## NaLaHf2O6 (space group Imm2), Zr substituting for Hf, 1 in 8
PET-OMat-S (machine-learned potential) results
substitution energy: 0.45 eV

## Ru2PtCuAl2 (space group P4/mmm), (110) surface, 6.4 Å film
PET-MAD-S 1.6 (machine-learned potential) results
surface formation energy: 2.00 J m-2

## Mo4Rh5Zn (space group P4/mmm)
r2SCAN results
cell volume per atom: 14.3 Å³/atom

## potassium hexafluoroiridate(V) (KIrF6) (space group R-3m), (11-20) face, t_film = 7.6 Å
LDA results
work function Φ: 7.18 eV

## CaLaZn (space group I4mm)
r2SCAN results
cell volume per atom: 30.6 Å³/atom

## Ti10Al3Sb3 (space group P-62m), arsenic-for-antimony substitution (AsSb), 1 in every 6 substituted
r2SCAN results
substitution energy: -1.03 eV

## cadmium stannate (Cd2SnO4) (space group Pbam), neutral missing tin atom (VSn), 28-atom simulation cell
r2SCANh results
cell spin magnetic moment: 4 Bohr magnetons
maximum site-projected spin moment: 0.749 Bohr magnetons

## Sc3Si5 (space group P31m), neutral silicon-on-scandium antisite defect (SiSc), Sc-rich environment, 24 atoms per supercell
r2SCAN results
ΔEf: 4.73 eV